Simulation summary

trigonal Zr2HfC3 (P-3m1, No. 164)
functional: r2SCAN
phonon-limited resistivity at 300 K: 16.0 μΩ cm

black phosphorus (Cmce, No. 64), at a temperature of 300 K
functional: r2SCAN+rVV10
median speed (heat carriers along the best direction): 3.5 km/s
median lifetime (heat carriers along the best direction): 23 ps

Na4GeO4 (P-1), at 600 K
functional: r2SCAN
cubic forces at classical thermal displacements percent of harmonic: 27
four phonon percent of heat carrying phonons scattering: 14
tunnelling percent of conductivity: 35

La2Fe2S5 (Cmc21)
functional: r2SCAN
mean phonon frequency (La): 109 cm-1
mean phonon frequency (Fe): 148 cm-1
mean phonon frequency (S): 222 cm-1